Calculations on a (201)-oriented surface of C6H6Cl2FeN2S2 (C2/c, monoclinic) (H-terminated, with H, C, C (out of CCl), Cl (out of CCl), H, S, N and FeC2 beneath) with r2SCAN+rVV10 yield an energy of filled surface states above the top of the valence band of 0.15 eV and a mean tensile surface stress (τ11 + τ22)/2 of 0.0 N/m.
With DFT-r2SCAN, we obtain for a (112)-oriented surface of Cs2CuF6 (I4/mmm, tetragonal) (terminated by 2 F, with Cs2CuF2 beneath) an energy of filled surface states above the top of the valence band of 0.24 eV and a mean tensile surface stress (τ11 + τ22)/2 of 0.1 N/m.
Calculations on a (001)-oriented surface of Mg2Ta2O7 (P-1, triclinic) (O-terminated, with O and Ta beneath) with DFT-r2SCAN yield an energy of filled surface states above the top of the valence band of 0.49 eV and a mean tensile surface stress (τ11 + τ22)/2 of 0.9 N/m.
With DFT-r2SCAN, we obtain for a (100)-oriented surface of Ba2Cu(PO4)2 (C2/m, monoclinic) (terminated by a half-occupied layer of Cu, with O beneath) an energy of filled surface states above the top of the valence band of 0.33 eV and a mean tensile surface stress (τ11 + τ22)/2 of 0.2 N/m.
With DFT-r2SCAN, we obtain for a (100)-oriented surface of ordered MgGeAs1.5P0.5 (C2, monoclinic) (terminated by a half-occupied layer of As, with MgGe beneath) an energy of filled surface states above the top of the valence band of 0.20 eV, an offset of the empty surface band minimum below the bulk CBM of 0.58 eV and a mean tensile surface stress (τ11 + τ22)/2 of 1.1 N/m.
Calculations on a (100)-oriented surface of CaGa2O4 (P21/c, monoclinic) (terminated by a half-occupied layer of Ca, with O beneath) with DFT-r2SCAN yield an energy of filled surface states above the top of the valence band of 0.51 eV and a mean tensile surface stress (τ11 + τ22)/2 of -0.8 N/m.
Calculations on a (331)-oriented surface of Sr2OsH6 (Fm-3m, cubic) (terminated by 2 H, with SrH beneath) with DFT-r2SCAN yield an energy of filled surface states above the top of the valence band of 0.57 eV, an offset of the empty surface band minimum below the bulk CBM of 0.22 eV and a mean tensile surface stress (τ11 + τ22)/2 of 0.6 N/m.
With DFT-r2SCAN, we obtain for the (100) surface of Na2BaAl4Si4O16 (Iba2) (ending in O (out of AlO3) over Si, AlO2 (out of AlO3) and 2 O) an energy of filled surface states above the top of the valence band of 1.68 eV and a mean tensile surface stress (τ11 + τ22)/2 of -1.4 N/m.